{"formula": "aqueous-phase scission of the zirconium–oxygen bond in Zr(OH)3-OZr(OH)3 (a molecular model for ZrO2) by H3PO4", "case": "4 additional explicit water molecules, 1 M etchant, pathway in which the metal first binds the incoming group", "xc": "ωB97M-V/SMD//B3LYP-D4", "remark": "this method missed its lab check; a lower path may exist; the metal has fewer neighbors than in many solids, so may react far more easily than its film; the metal may hold too few waters; ωB97M-V's barriers on metals are below measured ones; forms with a further bridge, which can be much lower, were left out", "Gibbs free energy barrier at 25 °C (largest rise from the reactants or any preceding minimum, including off-path minima) [kJ mol⁻¹]": 58.9, "log10 of the pseudo-first-order Eyring rate constant per bond in s⁻¹ at 25 °C and 1 mol/L etchant": 2.5}
{"formula": "Ge-Ge bond cleavage by HF in the germanium cluster model GeH2(GeH3)-GeH3 in water", "case": "6 extra explicit H2O, [etchant] = 1 M, direct, adduct-free alternative to the lowest pathway found", "xc": "PBE0-D3(BJ)/SMD//B3LYP-D4", "remark": "this method missed its lab check; rough, as a constrained structure stands in for a saddle; ωB97M-V's barriers for Ge and SiGe are far above those from measured etch rates", "Gibbs free energy barrier at 25 °C (largest rise from the reactants or any preceding minimum) [kJ mol⁻¹]": 163.2}
{"formula": "the aqueous cleavage of the Si-Si bond of Si(OH)3-SiH(SiH3)2 (a cluster model of silicon) by HF", "case": "3 further explicit waters, etchant at 1 mol/L, associative path", "xc": "ωB97M-V/SMD//B3LYP-D4", "remark": "this method missed its lab check", "Gibbs free energy barrier at 25 °C (largest rise from the reactants or any preceding minimum) [kJ mol⁻¹]": 60.9, "log10 of the pseudo-first-order Eyring rate constant per bond in s⁻¹ at 25 °C and 1 mol/L etchant": 2.1, "log k2 (Eyring, per bond, k2 in M⁻¹ s⁻¹, 25 °C, infinite dilution)": 2.1}
{"formula": "Si–O bond-breaking reaction of water with Si(OSiH3)3-OH (a cluster mimicking SiO2) promoted by aqueous ethane-1,2-diamine", "case": "second alternative to the lowest reaction path found, via an associative mechanism, 3 extra explicit waters, c(etchant) = 1 mol/L", "xc": "PBE0-D3(BJ)/SMD//B3LYP-D4", "remark": "this method missed its lab check", "Gibbs free energy barrier at 25 °C (largest rise from the reactants or any preceding minimum) [kJ mol⁻¹]": 70.3}
{"formula": "the aqueous cleavage of the Sc-N bond of ScF2(H2O)-NHSc(OH)2(H2O) (a cluster model of ScN) by H3PO4", "case": "3 further explicit waters, etchant at 1 mol/L, a path on which the metal first binds the new group", "xc": "r2SCAN-D4/SMD//B3LYP-D4", "remark": "this method missed its lab check; the metal has fewer neighbors than in many solids, so may react far more easily than its film; the metal may hold too few waters; ωB97M-V's barriers on metals are below measured ones; forms with a further bridge, which can be much lower, were left out", "Gibbs free energy barrier at 25 °C (largest rise from the reactants or any preceding minimum, including off-path minima) [kJ mol⁻¹]": 53.2, "log10 of the pseudo-first-order Eyring rate constant per bond in s⁻¹ at 25 °C and 1 mol/L etchant": 3.5}
{"formula": "the aqueous cleavage of the Si-N bond of Si(CH3)(NH2)2-NHSiH3 (a cluster model of SiCN) by HF with HCl", "case": "3 further explicit waters, etchant at 1 mol/L, its parts already together, an alternative to the lowest path found, associative path", "xc": "r2SCAN-D4/SMD//B3LYP-D4", "remark": "this method missed its lab check; ωB97M-V's Si-N barriers are far below those from measured etch rates", "Gibbs free energy barrier at 25 °C (largest rise from the reactants or any preceding minimum) [kJ mol⁻¹]": 43.0}
{"formula": "the aqueous cleavage of the Ti-N bond of TiF3-NHTi(OH)3 (a cluster model of the oxidised surface of a nitride of Ti) by HF with H3O⁺", "case": "3 further explicit waters, etchant at 1 mol/L, its parts already together, a path on which the metal first binds the new group", "xc": "LC-ωPBE-D3(BJ)/SMD//B3LYP-D4", "remark": "this method missed its lab check; the metal has fewer neighbors than in many solids, so may react far more easily than its film; the metal may hold too few waters; ωB97M-V's barriers on metals are below measured ones; forms with a further bridge, which can be much lower, were left out", "Gibbs free energy barrier at 25 °C (largest rise from the reactants or any preceding minimum) [kJ mol⁻¹]": 49.7, "base-10 logarithm of the per-bond Eyring rate in s⁻¹ at 25 °C and a pre-associated etchant concentration of 1 mol L⁻¹": 4.1}
{"formula": "the aqueous cleavage of the Al-O bond of [Al(OH)3-OSi(OH)3]⁻ (a cluster model of a silicate of Al) by HF2⁻", "case": "3 further explicit waters, etchant at 1 mol/L, an alternative to the lowest path found, a path on which the metal first binds the new group", "xc": "ωB97M-V/C-PCM//B3LYP-D4", "remark": "this method missed its lab check; continuum solvation is poor at so high a charge; the metal has fewer neighbors than in many solids, so may react far more easily than its film; the metal may hold too few waters; ωB97M-V's barriers on metals are below measured ones; forms with a further bridge, which can be much lower, were left out", "Gibbs free energy barrier at 25 °C (largest rise from the reactants or any preceding minimum) [kJ mol⁻¹]": 42.2}